TASK predicts that Mg4SeTe3 (P3m1) (+1% biaxial strain in the (0001) plane) has a calculated lowest direct bandgap of 4.295 eV.
LDA predicts that Al₄CoNiIr₂ (Cmmm) has a N(E) within ~0.2 eV of EF of 0.395 states/eV per atom.